Compound, Symmetry, System, Functional, Average nearest-neighbor outward relaxation at the defect site [angstrom], Displacement d_max of the most displaced host atom [angstrom]
VPt3SSe7, Pm, "neutral Se-on-Pt antisite (site 3 of 3), 24-atom cell", r2SCAN+D3(BJ), 0.127, 0.176
La2Pt4Al3Si, P-4m2, "Va_La⁰, supercell of 30 atoms", r2SCAN meta-GGA, -0.033, 0.149
TaV5Rh2, P-4m2, "Rh_V⁰ (site 1 of 2), supercell of 32 atoms", r2SCAN meta-GGA, 0.012, 0.053
Pt2PdCu3, P4/mmm, "Pd_Cu⁰ (next to 4 Cu and 8 Pt), supercell of 54 atoms", r2SCAN meta-GGA, 0.033, 0.059
RbKAuP, Amm2, "Va_Au⁰, supercell of 32 atoms", r2SCAN meta-GGA, 0.124, 0.199
SrAuAs, P-6m2, "neutral As-on-Au antisite, 24-atom cell", r2SCAN meta-GGA, 0.145, 0.145
BaCa2LaNi, P4/mmm, "neutral Ca-on-La antisite, 30-atom cell", r2SCAN meta-GGA, 0.189, 0.189
YNi2Zn3, P6/mmm, "neutral Y-on-Ni antisite, 36-atom cell", r2SCAN meta-GGA, 0.233, 0.238